Computed values

We ran r2SCAN+D3(BJ) on MgS (magnesium sulfide) (F-43m) (remark: doubtful: it includes the strain energy of another functional's geometry) and found that its energy relative to the P42/mnm structure is -25.55 meV/atom.

We ran GGA-PBEsol on ordered Hf0.5Zr0.5Mn2 (F-43m) and found that its net moment is 0.5 μB per atom.